Calculated properties

Crystal & Space group & System & Theory & Remark & Result \\
\hline
*CHCHC(CHC)CHCH + *O → *CHCHC(CHC)CHC + *OH on Co(0001) & - & - & harmonic transition-state theory on rev-vdW-DF2 & this method missed its lab check on barriers & 200 °C forward rate constant per site at unit coverages, log10(k/s⁻¹) 1.0; 300 °C forward rate constant per site at unit coverages, log10(k/s⁻¹) 3.1; 400 °C forward rate constant per site at unit coverages, log10(k/s⁻¹) 4.7; log10 of the reverse reaction rate per site in s⁻¹ at unit coverages and 300 °C 5.5 \\
amorphous SiO_x (x = 1.75) in a supercell of composition Si$_{40}$O$_{70}$ & - & reaction Si-Si + HF → Si-F + H-Si of one molecule with one Si-Si bond, at one 2.37 Å bond picked for a low transition state, with the attacked Si bonded to 3 O and 1 Si, and the leaving Si to 3 O and 1 Si at angles of 107°, 110° and 112° to the bond & rev-vdW-DF2 on r2SCAN+rVV10 geometries & barely checked against measurements; the glass is a bond-switching model; other bonds change too; probably about 0.2 eV too low, to judge by coupled cluster on molecules; the highest of 2 saddles; a higher saddle may lie on the way & barrier height ΔE‡ relative to the infinitely separated molecule and glass 1.10 eV; barrier height from the molecule's lowest-energy configuration adjacent to the bond 1.50 eV \\
CH2NC adsorbed on Ru(0001) & - & - & rev-vdW-DF2 & this method missed its lab check & formation energy relative to CH$_{4}$(g), NH$_{3}$(g) and H$_{2}$(g) 2.51 eV \\
alpha-quartz silica & No. 154 & fluorine–arsenic defect pair (F$_{\mathrm{i}}$–As$_{\mathrm{Si}}$), charge +1, spin 1/2, about C1 symmetry & PBEsol on HSE06 geometries & - & sum of As atomic spin populations 0.00 electrons; sum of F atomic spin populations 0.47 electrons; sum of O atomic spin populations 0.53 electrons; sum of Si atomic spin populations 0.00 electrons \\
O-vacancy defect near the interface of an amorphous HfO$_{2}$ film on amorphous InGaZnO$_{4}$ & - & 0.0 Å into the amorphous HfO2 from interface 1 & hybrid DFT (HSE06) & one site in one model; shallow levels aren't counted; includes a wider rearrangement of the stack; a lower structure may be missing & thermodynamically stable charge state for all Fermi levels in the gap of amorphous InGaZnO$_{4}$ 2 e \\
Ge + In system (two neutral atoms in free space) & - & lowest electronic state found, relative to the separate atoms & scalar-relativistic r2SCAN & not checked against measurements & E$_{int}$ at R = 2.4 Å -2.170 eV \\
an adatom of Bi on free-standing monolayer h-BN & - & - & hybrid DFT (HSE06) & such values missed their lab check & (1+/0) charge transition level above the VBM 0.53 eV; absolute (+1/0) transition level (vacuum level = 0) -6.04 eV; (0/1−) charge transition level above the VBM 5.07 eV; absolute (0/-1) transition level (vacuum level = 0) -1.50 eV \\
amorphous In-Zn oxide (In:Zn = 1:5) & - & O atom (bonded to 1 In and 2 Zn; 3.73 Å from the defect) at an O vacancy (charge 0; the missing O was bonded to 4 Zn; nearest metals Zn at 1.4 Å, Zn at 1.7 Å, Zn at 2.1 Å, Zn at 2.5 Å and Zn at 3.6 Å) & HSE06 on r2SCAN geometries & such values missed their lab check; a learned potential made the glass & ¹⁷O C_Q 5.16 MHz \\
hexagonal magnesium diboride & - & (10-10) top surface, current along [-12-10], single crystal with fully diffuse surfaces & r2SCAN + a Boltzmann size-effect model & not checked against measurements; its bulk resistivity comes from a calculation that missed its lab check & resistivity of a 5 nm wide square wire at 295 K 23.9 μΩ-cm; resistivity of a 10 nm wide square wire at 295 K 15.9 μΩ-cm; resistivity of a 20 nm wide square wire at 295 K 11.3 μΩ-cm \\
amorphous InGaZnO4 & - & O atom (bonded to 2 In and 1 Ga; to 2 In and 2 Ga without the defect; 3.17 Å from the defect) at an O vacancy (charge +2; the missing O was bonded to 1 In, 1 Ga and 1 Zn; nearest metals In at 2.1 Å, Zn at 2.2 Å, Ga at 2.4 Å, Zn at 2.9 Å and Zn at 3.0 Å) & DFT (r2SCAN) & such values missed their lab check; a learned potential made the glass & ¹⁷O C_Q -2.91 MHz; asymmetry parameter η of the electric field gradient tensor 0.74 \\
gaseous Ag(N2) & - & name: (dinitrogen)silver & ωB97X-D3(BJ) & - & harm. freq. (mode 1/3, ascending) 34 1/cm; harm. freq. (mode 2/3, ascending) 67 1/cm; harm. freq. (mode 3/3, ascending) 2491 1/cm \\
silicon adatom on the silicon-terminated (10$\bar{1}$2) face of C40-phase NbSi$_{2}$ & - & ideal cut, lowest-energy termination & DFT (PBEsol) & the same calculation in r2SCAN missed its lab check on pure metals' adatoms; this ideal face wouldn't be stable in equilibrium & diffusion barrier E$_{m}$ along [010] 0.58 eV; migration energy in the [010] direction referenced to the lowest metastable state on the path 0.45 eV; migration barrier across [010] 0.80 eV; energy barrier for migration transverse to [010] from the lowest metastable minimum on the path 0.80 eV \\
CuCl$_{2}$ (001) & - & reaction CuBr2* → Cu vacancy + CuBr2(g) at a top Cu atom (originally bonded to 4 Cl), 1.67 nm² cell & HSE06-D3(BJ)//r2SCAN+rVV10 & not checked against measurements; a lower magnetic state may exist; its electronic state is in doubt & E$_{des}$ of the etch product 3.65 eV \\
Cu_4 on clean W-terminated WC(0001) & - & unreacted with the surface & DFT (PBEsol) & the same calculation in r2SCAN+rVV10 missed its lab check & energy of the heaped or upright form less the flat-lying form 1.02 eV \\
gas-phase dissociation 4-MeOC6H4NH2 → C6H6NO (SMILES Nc1ccc([O])cc1) + CH3 & - & parent molecule: 4-methoxyaniline & PBE0-D3(BJ)//ωB97X-D3(BJ) & not checked against measurements & ΔE$_{diss}$(0 K) 2.30 eV \\
polar orthorhombic (Pca21) HfO2 with Al on 12.5% of the cation sites, Ce on 6.25% of the cation sites and compensating vacancies on 3.12% of the O sites & - & stress-free, one quasi-random Hf26Al4Ce2O62 cell, uniform polarization reversal with the polar and spacer layers swapping roles & DFT (PBEsol) & not checked against measurements & polarization reversal barrier 26.2 meV per formula unit; ΔE between final and initial polarization states, E$_{final}$ − E$_{initial}$, with dopants kept on their original sites 10.8 meV per formula unit; P$_{s}$ = ΔP/2 along the c axis 38.9 μC cm⁻² \\